Simulation summary

HSE06 run on V4InC2As [P-6m2] finished: theoretical band gap = 0.00 eV
DD-PBE0+SOC run on Bi2WO6 [Aea2], at 4 GPa finished: theoretical band gap = 3.11 eV
HSE06 run on PbGe2Si5 [I-42m] finished: theoretical band gap = 0.72 eV
HSEsol run on Nb2MoAl [P42/mmc], on the lattice of V2MoAl finished: theoretical band gap = 0.00 eV